Computed values

[DFT-r2SCAN] Mn₂CsP₂ (I4/mmm), K dopant on a Cs site (KCs), 1 out of 5: density of electronic states g(E) within roughly 0.4 eV on either side of the Fermi level = 0.516 states/eV per atom, degree of spin polarisation around E_F = -41.49 %, total magnetization of the cell = 20.14 μB, max. atomic spin moment m_s = 2.035 μB